Compound	Symmetry	Case	Method	Remark	Result
KRbS(001) surface	Pnma, no. 62	thickness t = 9.4 Å	MGGAC	-	electron affinity (EA) 0.5 eV
Nb₂HfB₄(010) surface	Immm, no. 71	thickness t = 8.3 Å	r2SCAN	-	mean nearest-neighbor separation 2.065 Å; distance between the top and bottom atomic planes of the slab 6.755 Å; shortest interatomic distance d_min 1.821 Å
Ge7SbSi16	Pm	middle pair	PET-OMat-S (machine-learned potential)	-	pair interaction energy E_int (negative values indicate attraction) 0.297 eV
TlCoBiCl6	P312	-	PET-OMat-S (machine-learned potential)	-	polycrystalline shear modulus in the Voigt-Reuss-Hill approximation 6.08 GPa; Hill Young's modulus EH 16.22 GPa; C11 34.91 GPa; C12 19.87 GPa; C13 11.27 GPa; C33 14.32 GPa
NiIrBaAs₂(100) surface	I-4m2, no. 119	thickness t = 6.0 Å	r2SCAN	-	electronic DOS in a window of about ±0.2 eV centered on the Fermi energy 0.288 states/eV per atom
In2Ga6As5Sb3	P3m1	S substituting for As (site 3 of 5), 1 in 15	r2SCAN+D3(BJ)	doubtful: the moment doesn't fit the electron count, so bands are partly filled on this k-mesh	total spin moment ms of the cell 0.572 μB; maximum spin magnetic moment on a single atom 0.048 μB
AlSiP₃(001) surface	Pnma, no. 62	thickness t = 6.1 Å	PBEsol	-	E_surf 0.5 J/m^2
SnNiCuAg	P2₁/m, no. 11	neutral Sn vacancy, 32 atoms per supercell, pure elements as reference	HSE06	doubtful: it includes the strain energy of another functional's geometry	defect formation energy 1.3 eV
Co₄AuNa₃O₈	Imm2, no. 44	-	PBEsol	-	maximum phonon frequency at Γ (simulation cell) 643.7 1/cm
wurtzite ZnS	P6₃mc, no. 186	neutral interstitial Zn, in the sulfur-rich limit, using a cell of 36 atoms	PBEsol	-	defect formation energy 4.7 eV
RuIrCu	P4/nmm	(100) surface, 10.7 Å film	r2SCAN+D3(BJ)-ATM	-	electronic DOS in a window of about ±0.2 eV centered on the Fermi energy 0.892 states/eV per atom
Ga₇P₆As	R3m, no. 160	Ge atom occupying a Ga lattice site (site 6 of 7), 1 out of 21	PBEsol+D3(BJ)	doubtful	total spin moment ms of the cell 0.000 μB; maximum spin magnetic moment on a single atom 0.000 μB
AlFe₃(100) surface	I4/mmm, no. 139	thickness t = 4.0 Å	PBEsol	-	E_surf 2.5 J/m^2
AlY₂CaO	P4/mmm, no. 123	neutral Y-on-Al antisite, 30 atoms per supercell, pure elements as reference	SevenNet-0 (machine-learned potential)	-	defect formation energy 1.9 eV
Al₂BaS₄	-	(100)-oriented film, ca. 8 Å thick, in the ordered crystal's own setting	PBEsol	-	electron affinity (EA) 2.8 eV
Sc₂S	P6₃/mmc, no. 194	-	mBEEF	-	electronic DOS in a window of about ±0.2 eV centered on the Fermi energy 1.554 states/eV per atom